Computed values

formula  symmetry  theory  result
tetragonal Ca5Cu2Ag  #140  DFT-r2SCAN  computed band gap Eg 0.00 eV
monoclinic SrYb4Si5O17  #11  DFT-r2SCAN  largest sphere-integrated spin magnetic moment 0.95 Bohr magnetons; energy by which the best altermagnetic configuration is favored over the best non-altermagnetic one -0.3 meV per magnetic atom
CaY2CSb  P4/mmm  DFT-r2SCAN  wavelength at the reflectance minimum 540 nm; R_min at the reflectivity dip 29 %
hexagonal Sc2C  #194  DFT-r2SCAN  worst-axis ρ0λ 67.2 ×10⁻¹⁶ Ω m²; degree of transport spin polarisation 11 %
trigonal CsDyMnCl6  #149  r2SCAN+U+rVV10 shifted to the HSE06 gap  index of refraction at 589 nm for light polarized perpendicular to the c-axis 1.67; RI at 589 nm (along c) 1.66
LiSr2PtN2  Pmmm  DFT-r2SCAN  computed Eg (with SOC) 0.00 eV
triclinic CrVO3  #1  r2SCAN+U  largest sphere-integrated spin magnetic moment 2.41 Bohr magnetons
SrIr2GaSn  P4/nmm  DFT-r2SCAN  absorptive part of the interband relative permittivity at 0.5 eV 39; absorptive part of the interband relative permittivity at 0.75 eV 53; absorptive part of the interband relative permittivity at 1 eV 31; absorptive part of the interband relative permittivity at 1.25 eV 23; absorptive part of the interband relative permittivity at 1.5 eV 24; absorptive part of the interband relative permittivity at 2 eV 18
monoclinic K2AcPu3O12  #12  r2SCAN+U  energy above the convex hull 71 meV per atom; density 6.63 g/cm^3
monoclinic Fe5Al  #12  DFT-r2SCAN  density 7.05 g/cm^3
orthorhombic HfZrSn4  #38  DFT-r2SCAN  real part ε1 of the complex permittivity for 633 nm light 5.9; imaginary part of the dielectric function at 633 nm 27
monoclinic CsAuH4  #15  r2SCAN + SOC  valence-band spin splitting 0.00 meV; spin-splitting coefficient αVB 0.00 eV Å; spin-splitting energy ΔE (CB) 0.00 meV; coefficient α of the linear-in-k spin splitting in the conduction band 0.00 eV Å
monoclinic C3H5NO3  #14  r2SCAN + SOC  valence-band spin splitting 0.00 meV; spin-splitting coefficient αVB 0.00 eV Å; spin-splitting energy ΔE (CB) 0.00 meV; coefficient α of the linear-in-k spin splitting in the conduction band 0.00 eV Å
monoclinic RhTi4S8  #12  DFT-HSE06  magnitude of the largest Rh magnetic moment within atomic spheres 0.51 Bohr magnetons
orthorhombic CaMgAg  #62  DFT-r2SCAN  absolute value of the nuclear quadrupole coupling constant of magnesium 2.30 MHz; highest NQR transition frequency for Mg 0.689 MHz; principal component of the electric field gradient at the silver site 5.18 ×10²¹ V/m²; asymmetry parameter of the electric field gradient at Ag 0.92
rhombohedral Ca2Zn17  #166  DFT-r2SCAN  worst-axis ρ0λ 15.3 ×10⁻¹⁶ Ω m²